Computed values

monoclinic hafnium oxide (P2_1/c, #14), Lu–Al defect pair (LuHf–AlHf), charge -2 by DFT (r2SCAN) (remark: such values missed their lab check) → mean initial-state O 1s binding energy shift of 2 atoms at 3.1 Å from the defect centre, relative to the pristine crystal -0.66 eV, O 1s initial-state CLS (binding-energy scale, perfect-crystal reference) of one atom at a distance of 3.3 Å from the defect centre -1.19 eV, O 1s initial-state CLS (binding-energy scale, perfect-crystal reference) of one atom at a distance of 3.5 Å from the defect centre -0.63 eV, O 1s initial-state CLS (binding-energy scale, perfect-crystal reference) of one atom at a distance of 3.8 Å from the defect centre -0.57 eV, O 1s initial-state CLS (binding-energy scale, perfect-crystal reference) of one atom at a distance of 3.9 Å from the defect centre -0.47 eV, O 1s initial-state CLS (binding-energy scale, perfect-crystal reference) of one atom at a distance of 4.2 Å from the defect centre -0.61 eV
rock-salt magnesium oxide, vanadium substituting for Mg, charge +3 by DFT (r2SCAN) (remark: such values missed their lab check) → mean initial-state O 1s binding energy shift of 6 atoms at 1.9 Å from the defect centre, relative to the pristine crystal 2.76 eV
ordered Hf0.5Zr0.5O2 (Pc, #7), W–Ga defect pair (WHf–GaHf), polar orthorhombic phase, Hf and Zr in alternate (001) planes, charge +1 by DFT (r2SCAN) (remark: such values missed their lab check) → O 1s initial-state CLS (binding-energy scale, perfect-crystal reference) of one atom at a distance of 1.0 Å from the defect centre 0.37 eV, O 1s initial-state CLS (binding-energy scale, perfect-crystal reference) of one atom at a distance of 1.5 Å from the defect centre 0.79 eV, O 1s initial-state CLS (binding-energy scale, perfect-crystal reference) of one atom at a distance of 2.3 Å from the defect centre 0.57 eV, O 1s initial-state CLS (binding-energy scale, perfect-crystal reference) of one atom at a distance of 2.5 Å from the defect centre -0.04 eV, O 1s initial-state CLS (binding-energy scale, perfect-crystal reference) of one atom at a distance of 2.8 Å from the defect centre 0.17 eV, O 1s E_B(defective) − E_B(pristine), initial state only, single atom, 3rd highest value of 3 kinds of site at 2.9 Å from the defect centre -0.09 eV
zircon (ZrSiO4), vacancy–Y defect pair (VO–YZr), charge +1 by DFT (r2SCAN) (remark: such values missed their lab check) → O 1s initial-state CLS (binding-energy scale, perfect-crystal reference) of one atom at a distance of 4.9 Å from the defect centre 0.50 eV, O 1s initial-state CLS (binding-energy scale, perfect-crystal reference) of one atom at a distance of 5.2 Å from the defect centre 1.33 eV, Si 2p initial-state CLS (binding-energy scale, perfect-crystal reference) of one atom at a distance of 6.3 Å from the defect centre 0.55 eV